DFT results

formula & theory & remark & work function of the parted electrode [eV] & unrelaxed work of separation [J/m²] \\
\hline
Ir₃La/a-ZrO₂ gate stack & r²SCAN & a learned potential made the glass & 2.68 & 3.03 \\